Simulation summary

the aqueous equilibrium [WO4]²⁻ + C2H4O3 ⇌ [WO2(C2H2O3)(OH)2]²⁻, ligand, in any protonation state: glycolate by PBE0-D3(BJ)/SMD//B3LYP-D4 with 12 explicit outer waters (remark: not checked against measurements, and ωB97M-V/SMD's mean absolute error on binding constants is 2.5 log units) => log10 of the equilibrium constant at 25 °C 2.3
complex formation in water (C₂H₆O₂ + [WO₄]²⁻ → [WO₃(C₂H₄O₂)(H₂O)]²⁻), ligand, in any protonation state: ethylene glycol by ωB97M-V/SMD//B3LYP-D4 with 12 explicit outer waters (remark: not checked against measurements, and ωB97M-V/SMD's mean absolute error on binding constants is 2.5 log units) => log10 of the equilibrium constant at 25 °C -1.2, standard Gibbs energy of reaction at 25 °C 6.6 kJ/mol
ligand-exchange equilibrium [MoO₂(C₂HO₄)₂(H₂O)] + C₂H₂O₄ ⇌ [MoO₂(C₂HO₄)₂(C₂H₂O₄)] + H₂O in water, ligand, in any protonation state: oxalate by ωB97M-V/SMD//B3LYP-D4 with no outer waters (remark: not checked against measurements, and ωB97M-V/SMD's mean absolute error on binding constants is 9.3 log units) => log10 of the equilibrium constant at 25 °C -3.6, standard Gibbs energy of reaction at 25 °C 20.3 kJ/mol
ligand-exchange equilibrium [CrO₂(OH)₂] + C₂H₄O₂ ⇌ [CrO₃(C₂H₄O₂)] + H₂O in water, ligand, in any protonation state: acetate by ωB97M-V/SMD//B3LYP-D4 with 12 explicit outer waters (remark: not checked against measurements, and ωB97M-V/SMD's mean absolute error on binding constants is 2.5 log units; a species often fell apart among outer waters; a species may have a lower form) => log10 of the equilibrium constant at 25 °C -7.3, standard Gibbs energy of reaction at 25 °C 41.4 kJ/mol
aqueous ligand-exchange step [Ge(C₂O₄)(OH)₃(H₂O)]⁻ + C₂H₂O₄ = [Ge(C₂O₄)₂(OH)(H₂O)]⁻ + 2 H₂O, ligand, in any protonation state: oxalate by LC-ωPBE-D3(BJ)/SMD//B3LYP-D4 with no outer waters (remark: not checked against measurements, and ωB97M-V/SMD's mean absolute error on binding constants is 9.3 log units) => log10 of the equilibrium constant at 25 °C 9.9